Computed values

SevenNet-0 (machine-learned potential) predicts that Nb2CGe (space group R-3m) has a formation energy of -0.55 eV per atom.
PBEsol predicts that ZnSrOTe (space group Cmcm, #63) has a formation energy of -1.38 eV per atom.
TPSS predicts that SnZrHfBa$_{3}$O$_{9}$ (space group Amm2, #38) (remark: doubtful: it includes the strain energy of another functional's geometry) has a formation energy of -3.05 eV per atom.
SevenNet-l3i5 (machine-learned potential) gives VNbN$_{2}$ (space group Pmm2, #25) a formation energy of -0.95 eV per atom.